Calculated properties

When a neutral Te-on-Na antisite in Rb5NaO2Te (P4/mmm) (36-atom cell) is calculated with r2SCAN+D3(BJ)-ATM, the calculated widest band gap in the vicinity of the Fermi level is 0.846 eV and the calculated ε(lowest unoccupied) − ε(highest occupied) is 0.000 eV.
When LaTiNbO₆ (lanthanum titanium niobium oxide) (No. 5) is calculated with HSE06 hybrid DFT, the calculated widest band gap in the vicinity of the Fermi level is 5.009 eV and the calculated ε(lowest unoccupied) − ε(highest occupied) is 5.009 eV.
We ran r2SCAN0 on substitutional As on the Se site (As_Se) (next to 3 Pt) in HfPtS₂Se₂ (No. 156) (1 in 8) and found that its calculated widest band gap in the vicinity of the Fermi level is 0.530 eV, its calculated ε(lowest unoccupied) − ε(highest occupied) is 0.530 eV, its M_tot per cell is 1 μB and its maximum atom-resolved spin moment is 0.254 μB.
When neutral Te on the Hg site (Te_Hg) in HgMgTe₂ (mercury magnesium telluride) (No. 160) (28-atom cell) is calculated with HSE06@PBE, the calculated widest band gap in the vicinity of the Fermi level is 1.527 eV and the calculated ε(lowest unoccupied) − ε(highest occupied) is 1.527 eV.
When substitutional Al on the Zn site (Al_Zn) in Fr₂ZnSe₂ (francium zinc selenide) (No. 72) (1 in 6) is calculated with DFT (PBEsol), the calculated widest band gap in the vicinity of the Fermi level is 1.637 eV and the calculated ε(lowest unoccupied) − ε(highest occupied) is 0.000 eV.
When a neutral native Ca interstitial (Caᵢ) in CaH₂O₂ (No. 164) (45-atom cell) is calculated with DFT-LDA, the calculated widest band gap in the vicinity of the Fermi level is 3.814 eV and the calculated ε(lowest unoccupied) − ε(highest occupied) is 0.726 eV.
We ran HISS on the neutral Ga vacancy (V_Ga) in a sheet of GaBNP (32-atom cell) (remark: doubtful) and found that its calculated widest band gap in the vicinity of the Fermi level is 0.874 eV and its M_tot per cell is 1 μB.
We ran HSE06 hybrid DFT on InAl₂PAs₂ (No. 156) and found that its calculated widest band gap in the vicinity of the Fermi level is 1.622 eV and its calculated ε(lowest unoccupied) − ε(highest occupied) is 1.622 eV.
When Te substituting for Zn in wurtzite ZnO (P63mc) (5.56% Te) is calculated with DD-RSH-CAM (remark: doubtful), the calculated widest band gap in the vicinity of the Fermi level is 2.183 eV. When undoped ZnO (P63mc) is measured, the band gap is 3.2 eV (300 K).
We ran HSE06+D3(BJ) on As substituting for Se (site 1 of 4) in Ti2Sn3S6Se4 (P3m1) (1 in 12) and found that its calculated widest band gap in the vicinity of the Fermi level is 0.236 eV and its calculated ε(lowest unoccupied) − ε(highest occupied) is 0.000 eV.
When a neutral S vacancy (site 2 of 2) in Cd3Zn3S4Se2 (P-4m2) (24-atom cell) is calculated with DD-r2SCANH, the calculated widest band gap in the vicinity of the Fermi level is 2.426 eV and the calculated ε(lowest unoccupied) − ε(highest occupied) is 2.426 eV.
We ran DFT-LDA on sodium hexafluorogallate (No. 148) and found that its calculated widest band gap in the vicinity of the Fermi level is 5.960 eV and its calculated ε(lowest unoccupied) − ε(highest occupied) is 5.960 eV.